Calculations on an In atom (bonded to 4 O; to 5 O without the defect; 2.80 Å from the defect) at an O vacancy holding one H (charge +1; as H on metal; the missing O was bonded to 2 In, 1 Ga and 1 Zn; nearest metals Ga at 1.7 Å, In at 2.4 Å, Zn at 2.6 Å, In at 2.8 Å and Zn at 3.2 Å) in amorphous InGaZnO4 with r²SCAN (remark: not checked against measurements; a learned potential made the glass; without the cell's charged background, about 0.2 eV higher per unit of positive charge; with the core hole its sign may differ) yield an initial-state In 1s binding-energy shift (relative to its element's mean in the defect-free film) of -0.21 eV and an initial-state In 1s binding-energy shift (relative to the same atom without the defect) of 0.03 eV.

Calculations on the reaction BuSH → SBu* + H* (by S-H scission, opening one of the surface's Si-O bonds; BuSH = butanethiol) on α-cristobalite SiO2(101) with 4.9 Cl per nm² (1.63 nm² cell) with r²SCAN+rVV10 yield a H-O distance at the transition state (a bond that the reaction forms) of 1.03 Å, a S-Si distance at the transition state (a bond that the reaction forms) of 2.26 Å, a S-H distance at the transition state (a bond that the reaction breaks) of 1.91 Å, a O-Si distance at the transition state (a bond that the reaction breaks) of 2.04 Å and a lower bound on the transition state's imaginary frequency of 52 cm-1.